Calculated properties

We ran RPBE on NH2 on clean Ta-terminated θ-TaN(0001) (coverage 1.12 × 10¹⁴ cm⁻², molecular state) (remark: the surface is metastable, as it has a lower form; at best metastable, as a reacted form is lower in r2SCAN+rVV10) and found that its shortest bond length between an N atom of the adsorbate and an Ta atom of the surface is 2.18 Å.